Simulation summary

Formula	Case	Theory	Remark	Result
thermal ALD of CuAl2 on Al-terminated θ-CuAl2(001) from [CuCl]3, then Al(CH3)2Cl, then H2	doses: 10 Pa for 2 s then 100 Pa for 10 s then 100 Pa for 10 s, with 5 s purges	a mean-field microkinetic model on r2SCAN+rVV10//rev-vdW-DF2 (worse than guessing on published processes)	this model missed its lab check; growth from the precursor alone may be false; saturation is unsure, as dense layers rebuild the surface; self-limited growth, off the film's composition, with solid C favoured; the amount may depend on the film's assumed reach	net growth per cycle of aluminum at a deposition temperature of 300 °C 8.6 atoms/nm²; net growth per cycle of copper at a deposition temperature of 300 °C 16 atoms/nm²
IrAl-on-IrAl(110) thermal ALD (Al/Ir-terminated starting surface, IrCl(CO)3 pulse, then Al(CH3)3 pulse, then H2 pulse)	doses: 10 Pa for 2 s then 100 Pa for 10 s then 100 Pa for 10 s, with 5 s purges	a mean-field microkinetic model on optB88-vdW//rev-vdW-DF2 (worse than guessing on published processes)	this model missed its lab check; growth from the precursor alone may be false; the model has no sink for the precursor's carbon, so any that stays limits growth; saturation is unsure, as dense layers rebuild the surface; unlimited, CVD-like growth from an endless supply of gas; the amount may depend on the film's assumed reach	net growth per cycle of aluminum at a deposition temperature of 400 °C 72 atoms/nm²; net growth per cycle of iridium at a deposition temperature of 400 °C 89 atoms/nm²
thermal ALD of TiAl on Al-terminated γ-TiAl(110) from TiI4, then AlH3(N(CH3)3)	doses: 10 Pa for 2 s then 100 Pa for 10 s, with 5 s purges	a mean-field microkinetic model on optB88-vdW//rev-vdW-DF2 (worse than guessing on published processes)	this model missed its lab check; some by-products' volatility is assumed; the cycles deposit an excess of the co-reactant's metal, off the film's composition; the amount may depend on the film's assumed reach; the co-reactant alone keeps depositing its own metal	net growth per cycle of aluminum at a deposition temperature of 300 °C 69 atoms/nm²; net growth per cycle of titanium at a deposition temperature of 300 °C 13 atoms/nm²; net growth per cycle of aluminum at a deposition temperature of 400 °C 2100 atoms/nm²; net growth per cycle of titanium at a deposition temperature of 400 °C 12 atoms/nm²
thermal ALD of Al3Ti on Al-terminated Al3Ti(110) from Ti(N(CH3)2)2Cl2, then AlH(CH3)2	doses: 10 Pa for 2 s then 100 Pa for 10 s, with 5 s purges	a mean-field microkinetic model on RPBE//rev-vdW-DF2 (worse than guessing on published processes)	this model missed its lab check; growth from the precursor alone may be false; the model has no sink for the precursor's carbon, so any that stays limits growth; saturation is unsure, as dense layers rebuild the surface; the cycles deposit an excess of the co-reactant's metal; the co-reactant alone keeps depositing its own metal	net growth per cycle of aluminum at a deposition temperature of 100 °C 530 atoms/nm²; net growth per cycle of titanium at a deposition temperature of 100 °C 0.00 atoms/nm²; net growth per cycle of aluminum at a deposition temperature of 400 °C 25000 atoms/nm²; net growth per cycle of titanium at a deposition temperature of 400 °C 0.00 atoms/nm²
thermal ALD of RhAl on Al/Rh-terminated RhAl(110) from Rh(CH2CHCH2)(CO)2, then AlI3, then H2	doses: 10 Pa for 2 s then 100 Pa for 10 s then 100 Pa for 10 s, with 5 s purges	a mean-field microkinetic model on RPBE//rev-vdW-DF2 (worse than guessing on published processes)	this model missed its lab check; the model has no sink for the precursor's carbon, so any that stays limits growth; self-limited growth, with solid C favoured	net growth per cycle of aluminum at a deposition temperature of 200 °C 0.93 atoms/nm²; net growth per cycle of rhodium at a deposition temperature of 200 °C 0.93 atoms/nm²
Al3Ta ALD (thermal, substrate: Al-terminated Al3Ta(110), pulse 1: Ta(CH3O)5, pulse 2: AlH3(N(CH3)3))	doses: 10 Pa for 2 s then 100 Pa for 10 s, with 5 s purges	a mean-field microkinetic model on optB88-vdW//rev-vdW-DF2 (worse than guessing on published processes)	this model missed its lab check; the model has no sink for the precursor's carbon, so any that stays limits growth; some by-products' volatility is assumed; saturation is unsure, as dense layers rebuild the surface; the cycles deposit an excess of the co-reactant's metal, with solid Al2O3 favoured; the co-reactant alone keeps depositing its own metal	net growth per cycle of aluminum at a deposition temperature of 300 °C 19000 atoms/nm²; net growth per cycle of tantalum at a deposition temperature of 300 °C 0.00 atoms/nm²; net growth per cycle of aluminum at a deposition temperature of 400 °C 170000 atoms/nm²; net growth per cycle of tantalum at a deposition temperature of 400 °C 0.00 atoms/nm²
RuAl film grown by thermal ALD from successive RuCl4, Al(CH3)3 and H2 exposures, in that order, on Al-terminated RuAl(100)	doses: 10 Pa for 2 s then 100 Pa for 10 s then 100 Pa for 10 s, with 5 s purges	a mean-field microkinetic model on r2SCAN+rVV10//rev-vdW-DF2 (worse than guessing on published processes)	this model missed its lab check; growth from the precursor alone may be false; the precursor may be bound too weakly, as this method favours another spin; saturation is unsure, as dense layers rebuild the surface; self-limited growth, off the film's composition	net growth per cycle of aluminum at a deposition temperature of 200 °C 0.00 atoms/nm²; net growth per cycle of ruthenium at a deposition temperature of 200 °C 3.4 atoms/nm²; net growth per cycle of aluminum at a deposition temperature of 300 °C 2.6 atoms/nm²; net growth per cycle of ruthenium at a deposition temperature of 300 °C 3.9 atoms/nm²
Ni(acac)2/AlI3/H2 thermal ALD process for NiAl on Al/Ni-terminated NiAl(110)	doses: 10 Pa for 2 s then 100 Pa for 10 s then 100 Pa for 10 s, with 5 s purges, acac: acetylacetonate	a mean-field microkinetic model on optB88-vdW//rev-vdW-DF2 (worse than guessing on published processes)	this model missed its lab check; the model has no sink for the precursor's carbon, so any that stays limits growth; saturation is unsure, as dense layers rebuild the surface; no growth of NiAl, with solid Al2O3 favoured; that may be false, as this functional puts deposition too far uphill; not yet steady	net growth per cycle of aluminum at a deposition temperature of 100 °C 0.00 atoms/nm²; net growth per cycle of nickel at a deposition temperature of 100 °C 0.00 atoms/nm²; net growth per cycle of aluminum at a deposition temperature of 200 °C 0.016 atoms/nm²; net growth per cycle of nickel at a deposition temperature of 200 °C 0.00 atoms/nm²; net growth per cycle of aluminum at a deposition temperature of 300 °C 0.00 atoms/nm²; net growth per cycle of nickel at a deposition temperature of 300 °C 0.00 atoms/nm²
thermal atomic layer deposition of CoAl from Co(CH2CHCH2)(CO)3 followed by Al(C2H5)3 on the mixed Al/Co-terminated CoAl(110) surface	doses: 10 Pa for 2 s then 100 Pa for 10 s, with 5 s purges	a mean-field microkinetic model on rev-vdW-DF2 (worse than guessing on published processes)	this model missed its lab check; growth from the precursor alone may be false; the model has no sink for the precursor's carbon, so any that stays limits growth; by-products leave only because the model's crowding weakens their binding; unlimited, CVD-like growth from an endless supply of gas, with solid C favoured	net growth per cycle of aluminum at a deposition temperature of 200 °C 2.1 atoms/nm²; net growth per cycle of cobalt at a deposition temperature of 200 °C 2.1 atoms/nm²
thermal ALD of Al3Sc on Al/Sc-terminated Al3Sc(111) from ScCp3, then Al(C2H5)3	doses: 10 Pa for 2 s then 100 Pa for 10 s, with 5 s purges	a mean-field microkinetic model on RPBE//rev-vdW-DF2 (worse than guessing on published processes)	this model missed its lab check; the precursor already loosens a ligand as it lands; the model has no sink for the precursor's carbon, so any that stays limits growth; no growth of Al3Sc, with solid C favoured; that may be false, as this functional puts deposition too far uphill; not yet steady	net growth per cycle of aluminum at a deposition temperature of 300 °C 0.00 atoms/nm²; net growth per cycle of scandium at a deposition temperature of 300 °C 0.00 atoms/nm²; net growth per cycle of aluminum at a deposition temperature of 400 °C 0.0084 atoms/nm²; net growth per cycle of scandium at a deposition temperature of 400 °C 0.00 atoms/nm²